## Al2InN4Y in I-4, neutral indium vacancy defect (VIn), 40-atom host supercell
DFT-r2SCAN results
net spin moment of the cell: 3 μB
largest spin moment on one atom: 0.494 μB

## Br6Fr2Pd in Fm-3m, (111) surface, thickness t = 18.6 Å
DFT-HSE06 results
calculated band gap: 2.00 eV

## BaPdSr2 in Cmcm, (001) surface, thickness t = 20.7 Å
r2SCAN+SOC results
density of states within about 0.2 eV of the Fermi level: 0.702 states/eV per atom

## Hf2InZn3 in Fmmm, neutral hafnium antisite on the indium site (HfIn), 36-atom host supercell
DFT-PBEsol results
density of states within about 0.4 eV of the Fermi level: 0.529 states/eV per atom

## Tl2PdHgCl6 in C2/m
DFT-HSE06 results
shortest distance between two atoms: 2.297 Å

## Mg5Pt3 in I4/mcm, (101) surface, thickness t = 4.7 Å
DFT-r2SCAN results
surface energy: 1.13 J/m²

## Cl6GeKV in P312
WC results
largest spin moment on one atom: 1.922 μB

## CrPt5 in P4/mmm, (110) surface, 5.7 Å film
MS1 results
density of states within about 0.2 eV of the Fermi level: 1.158 states/eV per atom
spin polarisation near the Fermi level: 15.80 %
largest spin moment on one atom: 3.193 μB

## Ag2Al2Mg6PdPtY6 in P-6
DFT-r2SCAN results
density: 5.036 g/cm³
mean distance to the nearest neighbour: 2.859 Å
lattice constant a: 7.888 Å
lattice constant c: 7.652 Å
mean distance from Pt to its 9 nearest neighbours: 2.956 Å
mean distance from Pd to its 9 nearest neighbours: 2.976 Å

## GeO2Sc2 in I4/mmm
TPSS results
density of states within about 0.4 eV of the Fermi level: 0.251 states/eV per atom

## Cd4Se2Te3Zn in Imm2, (010) surface, thickness t = 8.8 Å
DFT-HSE06 results
mean distance to the nearest neighbour: 2.655 Å
distance between the film's outermost nuclei: 7.384 Å
shortest distance between two atoms: 2.597 Å

## BaSr3Pd in I4mm
r2SCAN+SOC results
remark: doubtful: it includes the strain energy of another functional's geometry
formation energy: -0.30 eV per atom